2L MoS<sub>2</sub> (R-type, AbA BcB → AbA CaC sliding), with -4% biaxial strain applied, stacking notation starts at the bottom, capitals mark anions
functional: optB86b-vdW
remark: not checked against measurements; sensitive to the choice of valence shells
energy of a shear domain wall (Frenkel-Kontorova model): 0.999 eV/nm
energy of a tensile domain wall (Frenkel-Kontorova model): 1.597 eV/nm
width of a tensile domain wall (Frenkel-Kontorova model): 7.45 nm